crystal	space group	functional	remark	excess enthalpy over a mechanical mixture of P61 InGaO3 and P61 AlGaO3 [meV per atom]
Al5InGa6O18	P1	LDA	doubtful: it includes the strain energy of another functional's geometry	8.383